With DFT (r2SCAN), we obtain for tetragonal beryllium cobalt sulfide (Be3CoS4) in I-42m, no. 121 a heat of formation of -1.00 eV/atom.
Calculations on KPb2MgZnV3O12 in Cc with r2SCAN+U yield a shear modulus of 36 GPa and an elastic modulus of 94 GPa.